## amorphous InGaZnO4, O atom (bonded to 2 In and 2 Zn; 3.35 Å from the defect) at interstitial H (charge -1; as a hydroxyl; nearest metals Ga at 2.4 Å, Ga at 2.4 Å, Zn at 2.6 Å, Zn at 3.1 Å and Zn at 3.1 Å)
HSE06 on r2SCAN geometries results
remark: such values missed their lab check; a learned potential made the glass; metals trap two of the electrons, and in HSE06 such forms are almost never as stable as charge +1; includes a lasting rearrangement of the glass
quadrupole coupling C_Q of ¹⁷O: -3.86 MHz